crystal & space group & case & experimental value & method & remark & result \\
\hline
SnGe$_3$ & P6$_3$mc, #186 & Va$_\text{Ge}^{0}$ defect (next to 4 Ge), 32-atom cell, Sn-rich & - & DFT-PBEsol & - & formation energy 1.32 eV \\
Al$_3$As$_2$P & Cmc2$_1$, #36 & - & - & DFT-PBE & - & mean distance from As to its 4 nearest neighbours 2.479 Å \\
W3Si4Ge2 & Fmm2 & - & - & DFT-PBE & - & density of states within about 0.4 eV of the Fermi level 0.184 states/eV per atom; energy of mixing from WSi2 and WGe2 in the I4/mmm structure 24.33 meV/atom \\
LuInScAlO6 & R3 & - & - & MACE-MPA-0 (machine-learned potential) & - & formation energy -3.04 eV per atom \\
rutile HfO$_2$ & - & (110) surface, 3.5 Å film & HfO2 (phase not stated): work function 2.82 eV (apparent (Richardson) work function, above 1500 K, thermionic emission) & DFT-r2SCAN & - & work function 5.91 eV \\
NbMoSe$_4$ & P$\bar{6}$m2, #187 & Bi$_\text{Se}$ defect (next to 3 Mo), 6.25% Bi & - & r²SCAN+rVV10 & doubtful & density of states within about 0.4 eV of the Fermi level 0.490 states/eV per atom \\
CoAl & R$\bar{3}$m, #166 & - & - & DFT-PBE & - & Drude plasma energy (mean over directions) 3.999 eV; Drude plasma energy (in the basal plane) 4.013 eV; Drude plasma energy (along c) 3.970 eV; resistivity times mean free path, ρλ (mean over directions) 17.05 10⁻¹⁶ Ω m²; resistivity times mean free path, ρλ (in the basal plane) 17.04 10⁻¹⁶ Ω m²; resistivity times mean free path, ρλ (along c) 17.07 10⁻¹⁶ Ω m² \\
zinc-blende SnGe & - & (110) surface, 6.6 Å film, hydrogen-capped & - & rev-vdW-DF2 & - & ionization potential 4.81 eV \\
HfVO$_4$ & P2$_1$, #4 & (001) surface, 14.9 Å film & - & vdW-DF-cx & - & largest spin moment on one atom 1.076 μB \\
Cd$_2$Bi$_2$O$_4$BrCl & Pm, #6 & - & - & PBE+D3(BJ) & - & density 6.930 g/cm³; mean distance to the nearest neighbour 2.275 Å; lattice constant a 6.258 Å; lattice constant b 4.200 Å; lattice constant c 7.618 Å; β of the conventional cell 100.3 ° \\
AgAlSSe & Cc, #9 & (010) surface, 12.5 Å film & - & DFT-PBE & - & mean distance to the nearest neighbour 2.377 Å; distance between the film's outermost nuclei 11.59 Å; shortest distance between two atoms 2.258 Å \\
HfVS4 & P2/m & sheet, 1 layer & - & DFT-PBE & - & density of states within about 0.2 eV of the Fermi level 0.465 states/eV per atom; spin polarisation near the Fermi level 89.80 %; largest spin moment on one atom 1.000 μB \\
ScInN$_2$ & P4/mmm, #123 & (110) surface, 9.1 Å film & - & LAK & doubtful: it includes the strain energy of another functional's geometry & surface energy 0.95 J/m² \\
Ga4AlP2As3 & I-4m2 & (100) surface, 7.9 Å film & - & DFT (LDA) & doubtful: it includes the strain energy of another functional's geometry & surface energy 0.89 J/m² \\
Si$_3$Ge & P$\bar{4}$m2, #115 & - & - & HSE06@PBE & - & computed band gap 0.92 eV \\
HfS$_2$ & - & Br$_\text{S}$ defect in a sheet, 1 in 24 & - & DFT (LDA) & doubtful & work function 5.32 eV \\
MoSi$_2$ & Fmmm, #69 & - & - & DFT-PBE & - & density of states within about 0.4 eV of the Fermi level 0.124 states/eV per atom; Drude plasma energy (mean over directions) 2.338 eV; resistivity times mean free path, ρλ (mean over directions) 54.18 10⁻¹⁶ Ω m² \\
BaSr$_2$Ti$_3$O$_9$ & P4/mmm, #123 & - & - & DFT-r2SCAN & - & computed widest gap near the Fermi level 2.223 eV; computed gap between filled and empty levels 2.223 eV \\
GaAl$_2$As$_3$ & Imm2, #44 & (100) surface, 12.1 Å film & - & DFT-r2SCAN & - & computed smallest direct gap 1.627 eV \\
Sr$_4$Hf$_4$Pb$_4$BiAs & P1, #1 & - & - & PET-OMAD-S (machine-learned potential) & - & bulk modulus 48 GPa \\
Al3InN4 & Pm-3m & - & - & DFT-PBEsol & - & energy of mixing from AlN and InN in the Fm-3m structure 245.9 meV/atom \\
NbCrN & P4/nmm & neutral Cr-on-Nb antisite, 24-atom cell & - & DFT-PBE & - & mean outward shift of the defect site's first shell of neighbours -0.052 Å; largest shift of a host atom 0.064 Å \\
Ge4Si3C & P3m1 & neutral Ge-on-Si antisite (site 3 of 3), 32-atom cell, from the pure elements & - & PET-OMat-S (machine-learned potential) & - & formation energy 0.05 eV \\
CdHgCl$_4$ & C2/m, #12 & 2D slab, 2 layers & - & PBE+D3 & - & electron affinity 4.98 eV \\